First-principles data

| formula | space group | case | theory | result |
|---|---|---|---|---|
| NiFe2Se4 | C2/m | (110) surface, 9.9 Å film | PBEsol+DMFT | largest lasting moment of a d shell in the paramagnet 2.359 μB; largest instantaneous moment of a d shell 2.707 μB |
| La₂Ni₂GeSi | #187 | Pt substituting for Ni (next to 3 Ge), 1-in-8 replacement | PBEsol+DMFT | largest lasting moment of a d shell in the paramagnet 0.098 μB; largest instantaneous moment of a d shell 1.017 μB |
| FeRh3Al2 | P4/mmm | - | PBEsol+DMFT | largest lasting moment of a d shell in the paramagnet 2.960 μB; largest instantaneous moment of a d shell 3.087 μB |
| Ni₃Fe₅ | #65 | - | PBEsol+DMFT | largest lasting moment of a d shell in the paramagnet 1.797 μB; largest instantaneous moment of a d shell 2.366 μB |
| Cs₂MnCl₆ | #225 | - | PBEsol+DMFT | largest lasting moment of a d shell in the paramagnet 3.235 μB; largest instantaneous moment of a d shell 3.446 μB |
| VCrFeGa | F-43m | Li substituting for Ga, 1 in 8 | PBEsol+DMFT | largest lasting moment of a d shell in the paramagnet 2.068 μB; largest instantaneous moment of a d shell 2.754 μB |
| ZrMn₂P₂(100) surface | #139 | t_film = 5.7 Å | PBEsol+DMFT | largest lasting moment of a d shell in the paramagnet 1.831 μB; largest instantaneous moment of a d shell 2.554 μB; mass enhancement of the quasiparticles 2.846 |
| VCrMnGe(110) surface | #216 | t_film = 6.1 Å | PBEsol+DMFT | largest lasting moment of a d shell in the paramagnet 2.772 μB; largest instantaneous moment of a d shell 3.250 μB |
| Ti₃Al₇ | #2 | neutral Al vacancy (site 1 of 4), 30-site supercell | PBEsol+DMFT | largest lasting moment of a d shell in the paramagnet 0.161 μB; largest instantaneous moment of a d shell 1.662 μB |
| MgScTiS₄ | #74 | Hf substituting for Ti, 1-in-4 replacement | PBEsol+DMFT | largest lasting moment of a d shell in the paramagnet 1.124 μB; largest instantaneous moment of a d shell 1.665 μB |
| Cr5Al | Cmmm | (010) surface, 12.1 Å film | PBEsol+DMFT | largest lasting moment of a d shell in the paramagnet 2.869 μB; largest instantaneous moment of a d shell 3.346 μB |
| K₂BaMnV₂O₈ | #164 | - | PBEsol+DMFT | largest lasting moment of a d shell in the paramagnet 4.799 μB; largest instantaneous moment of a d shell 4.821 μB |